Computed values

Calculations on a neutral S monovacancy (next to 2 Nb and 1 Re) in NbReS2Te2 (Imm2, orthorhombic) (36-site supercell) with r2SCAN+SOC yield a density of states within about 0.4 eV of the Fermi level of 0.476 states/eV per atom. With OFR2, we obtain for a Ru-on-Si substitution in 1T-SiTe2 (P-3m1, trigonal) (substitution level 1/9) a density of states within about 0.4 eV of the Fermi level of 0.529 states/eV per atom. Calculations on a Mn-on-Mg substitution in MgAl2O4 (I4_1/amd, tetragonal) (substitution level 1/4) with rSCAN yield a net spin moment of the cell of 5 μB and a largest spin moment on one atom of 4.446 μB. With rVV10, we obtain for a sheet of MnPd2O6 (P-31m) (2 layers) a calculated band gap of 0.84 eV. Calculations on a thin (001)-oriented layer of Ni2Al5 (roughly 10 Å in thickness, outermost Al sites occupied by Ti) with BEEF-vdW yield a work function of 4.09 eV. With PBEsol, we obtain for the Co2PtNi4 (010) surface (Imm2, orthorhombic) (slab thickness = 8.7 Å) a work function of 4.99 eV. With PBEsol, we obtain for the Ta6W5Ru (001) surface (Immm, orthorhombic) (slab thickness = 20.3 Å) a work function of 4.85 eV. With HSE06, we obtain for a neutral Mo antisite on the Se site (site 4 of 4) in NbWMo2Se8 (Imm2, orthorhombic) (24-atom host supercell, chemical potentials taken from the elemental phases) (remark: doubtful: it includes the strain energy of another functional's geometry) a formation energy of 3.74 eV.